Calculated properties

low-cristobalite SiO2(101) carrying 4.9 single (Q³) SiOH groups per 100 Å², reaction O-BMe2* + NH3 → O-BMe(NH2)* + CH4 (co-reactant's ligand exchange; following O-H* + BMe3 → O-BMe2* + CH4; the grafted B is bonded to one O of the surface), simulation box cross-sectional area: 1.63 nm2 by transition-state theory on HSE06-D3(BJ)//r²SCAN+rVV10 with a ωB97M-V cluster correction (remark: r2SCAN+rVV10 missed its lab check on barriers) => log10 of the reaction rate per free site (s⁻¹) from the gas phase at 1 Torr and 100 °C -11.5, log10 of the reaction rate per free site (s⁻¹) from the gas phase at 1 Torr and 200 °C -9.3, log10 of the reaction rate per free site (s⁻¹) from the gas phase at 1 Torr and 300 °C -7.8, log10 of the reaction rate per free site (s⁻¹) from the gas phase at 1 Torr and 400 °C -6.7, common logarithm of the rate coefficient in s⁻¹ for reaction from the adsorbed state at T = 100 °C -10.8, common logarithm of the rate coefficient in s⁻¹ for reaction from the adsorbed state at T = 200 °C -6.1
H-covered Ge(100)-(2×1) at 1 ML (one H per dimer atom), reaction Ge-H* + GaMe3 → Ge-GaMe2* + CH4 (ligand exchange on a hydrogen-ended surface), slab model with a 1.28 nm² lateral cell by transition-state theory on HSE06-D3(BJ)//r²SCAN+rVV10 (remark: not checked against measurements) => log10 of the reaction rate per free site in s⁻¹ from the gas at 1 Torr and 100 °C -4.6, log10 of the reaction rate per free site in s⁻¹ from the gas at 1 Torr and 200 °C -3.6, log10 of the reaction rate per free site in s⁻¹ from the gas at 1 Torr and 300 °C -2.9, log10 of the reaction rate per free site in s⁻¹ from the gas at 1 Torr and 400 °C -2.4, log10 of the rate coefficient in s⁻¹ for crossing the barrier out of the adsorbed state at 100 °C 0.1, log10 of the rate coefficient in s⁻¹ for crossing the barrier out of the adsorbed state at 200 °C 2.8
β-Si3N4(0001) with 6.0 OH and 6.0 NH per nm², etch step (*N)2(*NH)SiF + HF(g) → (*N)(*NH)SiF2 + *NH (HF breaking the Si-N back bond (to *N), with a neighbouring group of the surface as the proton's relay), 1.50 nm² cell by transition-state theory on HSE06-D3(BJ)//r²SCAN+rVV10 (remark: r2SCAN+rVV10 missed its lab check on barriers; a higher saddle may lie on the way; a lower path may exist; the surface is metastable, as it has a lower form) => log10 of the reaction rate per free site in s⁻¹ from the gas phase at 1 Torr and 25 °C -27.8, log10 of the reaction rate per free site in s⁻¹ from the gas phase at 1 Torr and 250 °C -14.7, log10 of the reaction rate per free site in s⁻¹ from the gas phase at 1 Torr and 600 °C -7.7, common logarithm of the rate coefficient in s⁻¹ for crossing the barrier from the adsorbed state at 25 °C -26.6, common logarithm of the rate coefficient in s⁻¹ for crossing the barrier from the adsorbed state at 250 °C -9.7, common logarithm of the rate coefficient in s⁻¹ for crossing the barrier from the adsorbed state at 600 °C -0.8